Calculations on gaseous SOF4⁺ (doublet, cation of: thionyl tetrafluoride) with ωB97X-D3(BJ) yield a minimum stockholder (Hirshfeld) spin population at an individual F atom of 0.00 and a max. Hirshfeld spin on any one F atom of 0.07.

Calculations on gaseous MoOF3 (name: trifluorooxomolybdenum) with ωB97X-D3(BJ) yield a minimum stockholder (Hirshfeld) spin population at an individual F atom of 0.03 and a max. Hirshfeld spin on any one F atom of 0.08.

With ωB97X-D3(BJ), we obtain for gaseous [(InF3)2]⁻ (doublet, rearranged, anion of: indium trifluoride dimer) a minimum stockholder (Hirshfeld) spin population at an individual F atom of 0.00 and a max. Hirshfeld spin on any one F atom of 0.12.

With ωB97X-D3(BJ), we obtain for gaseous SiHF3⁻ (doublet, anion of: trifluorosilane) (remark: the ion is at best metastable) a minimum stockholder (Hirshfeld) spin population at an individual F atom of 0.03 and a max. Hirshfeld spin on any one F atom of 0.10.